self-trapped holes (a peroxide at charge +2) in amorphous InGaZnO4 of low density (5.53 g/cm³), on atoms within a few Å of an O site at the top of the valence band, originally bonded to Zn at 1.89 Å, Zn at 1.91 Å, In at 2.13 Å / HISS (remark: a learned potential made the glass; not checked against measurements, and a related check on crystals missed; one site in one model) / transition level below conduction band (+2/0) 2.23 eV / transition level above valence band (+2/0) 1.06 eV